compound; symmetry; system; theory; remark; magnetic moment per atom [Bohr magnetons per atom]; measured
MnGa4O7; Cmcm; -; PBE+U; -; 0.42; -
Sr2HfRuO6; C2/m; +2% (001) biaxial strain; r²SCAN; -; 0.20; -
L12 Ni3Fe; Pm-3m; +2.4% biaxial strain in the (001) plane, other dimensions held; AM05; -; 1.20; unstrained Fe0.25Ni0.75 (Pm-3m): saturation moment per atom 1.22 μB (single crystal, 300 K, atomically ordered, volume magnetization)
B2 MnPt; -; -; revTPSS; not the ground state; 2.26; -
Tl3CeF6; Fm-3m; at 2 GPa; WC; -; 0.07; -
MoFe2Al; I4/mmm; +1.5% biaxial strain in the (001) plane; GGA-PBEsol; -; 0.00; -
MnOF; Pnma; -0.5% (100) biaxial strain; rev-vdW-DF2; -; 1.33; -
HMnO2; Pnma; started as Pnma; PBE+U; not the ground state; 1.00; -
FeMo2; P-3m1; ordering with P-3m1 symmetry, 50% of pairs unlike; GGA-PBEsol; -; 0.82; -
Li2FeTe2; P-4m2; -1% biaxial strain in the (001) plane; GGA-PBEsol; not the ground state; 0.78; -
CuF2; Pbca; +1% uniaxial strain along [100]; rVV10; -; 0.00; -
Li3V3NiO8; C2; -; PBE+U; -; 0.40; -
MgCo4O5; P3m1; -; r²SCAN; -; 0.00; -
Sr3CaMn2O6; Cm; -; PBE+U; -; 0.67; -
Mn2P; P-62m; in the ferromagnetic phase; revTPSS; -; 1.16; -
FeNbSe4; P2/m; at 1 GPa; rev-vdW-DF2; -; 0.12; -
Ag3NiF6; Fm-3m; -; r²SCAN; -; 0.10; -
Ca2CrO4; I4/mmm; +1.5% biaxial strain in the (001) plane; GGA-PBEsol; -; 0.28; -
Co2InCu; Cm; -; r²SCAN; -; 0.81; -
CoAg2Al; P3m1; at 10 GPa; optB86b-vdW; -; 0.16; -
Ni9Pt2Pd; P4/mmm; -; GGA-PBEsol; -; 0.61; -
K2OsBr6; Fm-3m; uniaxial strain ε = +2% along [001]; RPBE; -; 0.22; -
LaCo9P4; I4/mcm; -; GGA-PBE; -; 0.55; -
FeWSn2; P2_1; -; GGA-PBEsol; -; 0.52; -